Re$_3$Os (#223) by r²SCAN => enthalpy of formation 0.20 eV per atom